First-principles data

Task: estimate the HSE result for LaCoO₃ (space group #167).
Answer: computed VBM–CBM gap 2.63 eV
Experimentally, it has a band gap of 0.3 eV.

Q: What does OFR2 give for MgYAu₂Zn₂ (space group #164)?
A: The average DOS within approximately ±0.4 eV of the Fermi level is 0.459 states/eV per atom.

Task: estimate the r²SCAN result for sodium substituting for lithium (Na_{Li}) in K₂LiSb (space group #63) (sublattice concentration 1/8).
Answer: computed largest energy gap near the Fermi level 1.091 eV and computed gap between the highest occupied and lowest unoccupied levels 1.091 eV

Q: What does PET-OMat-S (machine-learned potential) give for the (110) NaAlSe₂ surface (space group #122) (thickness t = 4.7 Å)?
A: The specific surface energy is 0.18 J/m2.

Task: estimate the MACE-MPA-0 (machine-learned potential) result for Cd₂ZnSeTe₂ (space group #8).
Answer: bulk modulus B 40 GPa

Task: estimate the GGA-PBEsol result for the (110) surface of ScHfAu4 (space group P4/mmm) (5.0 Å film).
Answer: workfunction 4.46 eV

Task: estimate the SG4 result for the (100) KBH₄ surface (space group #137) (thickness t = 11.6 Å).
Answer: electron affinity 0.94 eV

Q: What does r²SCAN give for the (001) surface of Ta2MoO6 (space group P42/mnm) (12.8 Å film)?
A: The specific surface energy is 2.50 J/m2.